compound & space group & case & method & remark & result \\
\hline
monoclinic ZrO$_2$ & #14 & Al substituting for Zr, charge -1, atom: Zr with 7 O at 2.06 to 2.31 Å, 3.6 Å from the defect & PBEsol ΔSCF on r2SCAN geometries & such values missed their lab check, which had only other elements & ΔE$_B$(Zr 3d) relative to the perfect crystal -0.36 eV \\
o-Hf$_{0.5}$Zr$_{0.5}$O$_2$(100)/a-SiO$_2$ heterostructure & - & Zr atom (bonded to 6 O at 2.03 to 2.23 Å; 2.5 Å from the defect's centre; 1.0 Å into the orthorhombic Hf0.5Zr0.5O2 from the interface) at an O vacancy (charge 0; 0.3 Å into the orthorhombic Hf0.5Zr0.5O2 from the interface) in a stack & PBEsol ΔSCF on HSE06 geometries & atoms' shifts narrowly missed their lab check; one small model of the interface; the alloy is an ordered stand-in & XPS binding-energy shift of Zr 3d from the same atom's defect-free value -0.31 eV; initial-state term of ΔE$_B$(Zr 3d) relative to the same atom in the defect-free model -0.28 eV; core-hole screening contribution to the Zr 3d shift with respect to the same atom in the absence of the defect -0.03 eV \\
amorphous ZrO$_2$ layer contacted on both sides by Pt(111) & - & Zr atom (bonded to 6 O at 2.06 to 2.14 Å; 5.0 Å into the amorphous ZrO2 from the electrode's outer plane) in a stack & LAK ΔSCF on r2SCAN geometries & atoms' shifts narrowly missed their lab check; one small model of the interface; the shift's zero is unsure by a few tenths of an eV & Zr 3d binding energy shift relative to the average in amorphous ZrO$_2$ at 3 to 5.5 Å from the metal -0.25 eV \\
alpha-quartz SiO2 & P3221 & B on Si's site next to Zr on Si's site, charge -1, atom: Zr with 4 O at 1.89 to 1.97 Å, part of the defect & PBEsol ΔSCF on r2SCAN geometries & such values missed their lab check, which had only other elements & Zr 3d core-level shift with respect to Zr_Si in the 0 charge state -1.18 eV \\
hafnium zirconium oxide HfZrO$_4$ & #7 & vacancy on the O sublattice, polar orthorhombic phase, Hf and Zr in alternate (001) planes, charge 0, on the O site with 2 Hf at 2.12 to 2.24 Å and 2 Zr at 2.15 to 2.26 Å, atom: Zr with 6 O at 2.05 to 2.24 Å, 2.1 Å from the defect & r2SCAN ΔSCF & such values missed their lab check, which had only other elements & ΔE$_B$(Zr 3d) relative to the perfect crystal -1.12 eV; initial-state contribution to the Zr 3d core-level shift relative to the perfect crystal -0.52 eV; ΔE$_B$(Zr 3d) due to final-state effects (vs. the pristine host) -0.60 eV \\
amorphous ZrO$_2$ on an amorphous Al$_2$O$_3$ substrate & - & Zr atom (bonded to 5 O at 2.04 to 2.48 Å; 2.5 Å from the defect's centre; 2.0 Å into the amorphous ZrO2 from the interface) at an O vacancy (charge 0; 3.1 Å into the amorphous ZrO2 from the interface) in a stack & r2SCAN ΔSCF on HSE06 geometries & atoms' shifts narrowly missed their lab check; one small model of the interface; includes a wider rearrangement of the stack & XPS binding-energy shift of Zr 3d from the same atom's defect-free value -1.70 eV \\
m-phase ZrO$_2$(001) on an amorphous SiO$_2$ layer & - & Zr atom (bonded to 7 O at 2.06 to 2.25 Å; 6.3 Å into the monoclinic ZrO2 from the interface) in a stack & r2SCAN ΔSCF on HSE06 geometries & atoms' shifts narrowly missed their lab check; one small model of the interface & Zr 3d core-level shift relative to the mean binding energy inside the monoclinic ZrO$_2$ -0.06 eV \\